{"formula": "MgZnSe2", "sg": "P-4m2", "case": "substitutional C on the Se site, ordered alloy", "xc": "DFT-HSE06", "remark": "this charge state isn't settled", "minimum C–Zn interatomic distance in charge state 0 [Å]": 2.06, "C dopant offset from the lattice site at q = 0 [Å]": 0.17, "minimum C–Zn interatomic distance in charge state -1 [Å]": 1.99, "C dopant offset from the lattice site at q = -1 [Å]": 0.05, "minimum C–Zn interatomic distance in charge state -2 [Å]": 1.94, "C dopant offset from the lattice site at q = -2 [Å]": 0.11}